First-principles data

formula; space group; case; theory; moles of O atoms taken up per mole of host formula units
rhombohedral Cr4Ge2O9; R32; element: O; the filling of voids (a learned potential's choice of filling); 1